AlB2N3, O substituting for N in a sheet, 8.33% O by DFT-PBEsol (remark: doubtful) -> work function 2.2 eV
TiNiGe2(100) surface (space group #129), 3.7-Å-thick slab by HSE03 -> work function 4.6 eV
ScTiNi(001) surface (space group #62), 3.7-Å-thick slab by vdW-DF2 -> work function 3.4 eV
Y3AsS2 (space group P-3m1), (11-20) surface, 9.8 Å film by r2SCAN+SOC -> work function 2.8 eV